| Crystal | Symmetry | System | Method | Remark | Result |
|---|---|---|---|---|---|
| NbGe | P213 | (001) surface plane, thickness t = 10.2 Å | LDA | doubtful: it includes the strain energy of another functional's geometry | surface energy γ 2.0 J m-2 |
| ZrSn3S4Se4 | C2/m | I atom occupying a S lattice site (next to 2 Sn and 1 Zr), substituted fraction x = 1/8 | HSE06 | - | computed widest band gap in the vicinity of the Fermi level 0.738 eV; computed HOMO-LUMO energy gap ΔEHL 0.000 eV |
| benitoite-type BaSi4O9 | - | Ti atom occupying a Si lattice site (4-fold site), substituted fraction x = 1/8 | DD-RSH-CAM | - | computed widest band gap in the vicinity of the Fermi level 8.558 eV; computed HOMO-LUMO energy gap ΔEHL 8.558 eV |
| MgRhPdZn | F-43m | Ca atom occupying a Mg lattice site, substituted fraction x = 1/8 | HSE06 | - | density of states within about 0.4 eV of the Fermi energy 0.205 states/eV per atom |
| TiZnIn2 | P4/mmm | - | PBEsol | - | second-order elastic constant C33 166.9 GPa; second-order elastic constant C44 56.78 GPa; polycrystalline Poisson's ratio ν (Hill average) 0.253 |
| GdPd2Si | Pnma | - | PBEsol+DMFT | - | largest screened d-shell local moment in the paramagnetic phase 0.019 Bohr magnetons; max. d-shell μ_inst 0.756 Bohr magnetons; quasiparticle mass enhancement 1.011 |
| BeSnPAs | Cc | neutral vacant P site, 32-atom cell, chemical potentials of the pure elements | PBEsol | - | energy of formation 2.0 eV |
| MoRh2Co | I4/mmm | - | PBEsol | - | wavenumber of the lowest-lying optical phonon at the Brillouin zone centre (negative if imaginary) 149.4 cm⁻¹ |
| ordered Sn0.375Ge0.5625Si0.0625 | Cm | - | r2SCAN | - | unit-cell parameter a 15.80 Å; cell length b 4.213 Å; unit-cell parameter c 14.66 Å |
| PdNi2Ag3In9 | P3m1 | neutral In vacancy (next to 3 Ag, 6 In, 1 Ni and 1 Pd), 45-atom cell | r2SCAN | - | density of states within about 0.4 eV of the Fermi energy 0.312 states/eV per atom |
| AgInTiS3 | Cmcm | (010) surface plane, thickness t = 15.1 Å | mBEEF | - | ionization energy 4.5 eV |
| LiMgFeO3 | C2 | - | r2SCAN | - | maximum atom-resolved spin moment 3.995 Bohr magnetons |
| SnPb5S3TeSe2 | Cm | - | PBEsol | - | V/N 27 Å³ per atom |
| Be2H3BO5 | P1 | two-dimensional crystal, 1-layer slab | GW (G0W0@r2SCAN) | doubtful | computed Eg (direct) 7.149 eV |
| CdHgOSe | Pca21 | - | GAM | - | density of states within about 0.4 eV of the Fermi energy 0.276 states/eV per atom |
| Ta6NbMo | Cmmm | - | r2SCAN | - | density of states within about 0.4 eV of the Fermi energy 1.198 states/eV per atom |
| MgInBr3 | Pnma | Te substituting for Br (1-fold site), 8.33% Te | SCAN | doubtful: the moment doesn't fit the electron count, so bands are partly filled on this k-mesh | net μ_spin per cell 0.600 Bohr magnetons; maximum atom-resolved spin moment 0.247 Bohr magnetons |
| Ta4WRu | P4/mmm | (110) surface plane, thickness t = 4.5 Å | HSE06 | - | electron work function 4.5 eV |
| CuGaTe2 (copper gallium ditelluride) | P3m1 | (11-20) surface plane, thickness t = 4.2 Å | PBEsol | - | conduction band minimum below the vacuum level 3.5 eV |
| Cu2Ti3CrS8 | R-3m | Te atom occupying a S lattice site (next to 1 Cu and 3 Ti), substituted fraction x = 1/16 | LDA | not the ground state; doubtful | spin polarization near EF 3.46 %; net μ_spin per cell 5.676 Bohr magnetons |
| Hf2N2Se | Immm | P substituting for Se, 1 in 5 | EV93 | - | net μ_spin per cell 0.996 Bohr magnetons; maximum atom-resolved spin moment 0.319 Bohr magnetons |
| MgCu2SiSSe3 | Cm | - | PET-OMat-S+D3(BJ) (machine-learned potential) | - | wavenumber of the lowest-lying optical phonon at the Brillouin zone centre (negative if imaginary) 49.65 cm⁻¹ |
| TiNiSi-type LaPdSn | - | - | PBEsol | - | V/N 24 Å³ per atom |
| Ge6SnSe8 | R-3 | two-dimensional crystal, 1-layer slab | SOGGA | doubtful: it includes the strain energy of another functional's geometry | enthalpy of formation -0.2 eV/atom |